PET-OMAD-S (machine-learned potential) predicts that Cu substituting for Ta in TaS2 (space group R-3m) (1 in 8) (remark: doubtful: it includes the strain energy of another functional's geometry) has a ΔE_sub of 3.6 eV.

PET-OMAD-S (machine-learned potential) predicts that Mo substituting for Ta in TaPt9Cu2 (space group P4/mmm) (1 in 4) has a ΔE_sub of 2.0 eV.

DFT (LDA) predicts that a Se atom occupying a P lattice site (site 2 of 5) in Ga2In4P5As (space group Cm) (on 1 of 15 sublattice sites) (remark: doubtful: it includes the strain energy of another functional's geometry) has a ΔE_sub of 0.3 eV.

DFT-HSE06 gives V substituting for Nb in Cs5Nb2S4Cl9 (space group Immm) (1 in 4) a ΔE_sub of 1.3 eV.

r2SCAN+rVV10 predicts that a Ga atom occupying a Co lattice site (9-fold site) in AlCoHf (space group P31m) (on 1 of 9 sublattice sites) has a ΔE_sub of -0.4 eV.

DFT-r2SCAN predicts that Mn substituting for Al in B2 CoAl (space group Pm-3m) (1 in 16) has a ΔE_sub of 0.8 eV.

DFT-HSE06 gives a Sb atom occupying a Si lattice site in orthorhombic ZnSiN2 (on 1 of 8 sublattice sites) a ΔE_sub of 6.7 eV.

PET-OMat-S (machine-learned potential) gives an Ag atom occupying a Fe lattice site in NiCo8Fe (space group Pm) (on 1 of 4 sublattice sites) a ΔE_sub of 1.4 eV.

r2SCAN+D3(BJ)-ATM predicts that a N atom occupying an O lattice site (site 3 of 4) in Ti2ZrCaO7 (space group C2) (on 1 of 21 sublattice sites) (remark: doubtful: it includes the strain energy of another functional's geometry) has a ΔE_sub of 5.4 eV.

vdW-DF-cx gives a Pd atom occupying a Ni lattice site in NiNa2H4 (space group I4/mmm) (on 1 of 9 sublattice sites) (remark: doubtful: it includes the strain energy of another functional's geometry) a ΔE_sub of -0.4 eV.

DFT-r2SCAN predicts that a Mo atom occupying a Si lattice site in Hf3Si2 (space group P4/mbm) (on 1 of 12 sublattice sites) has a ΔE_sub of 3.5 eV.

DFT-r2SCAN predicts that a Cu atom occupying an Ag lattice site in AgYS2 (space group P2/m) (on 1 of 8 sublattice sites) (remark: doubtful: it includes the strain energy of another functional's geometry) has a ΔE_sub of 0.0 eV.